a Σ17(530) grain boundary in Cu, second form, with O in hole 1 | r2SCAN (CP2K, on a learned potential's structure, mesh ang: 28, transmission mesh ang: 130) | specific resistance: 0.503 fΩ m²
O/Pd(111) system at an applied strain of -3% | RPA (VASP, k points: 12) | O adsorption energy at 1/4 ML: -1.03 eV | O adsorption energy from 1/4 to 1/2 ML: -0.3 eV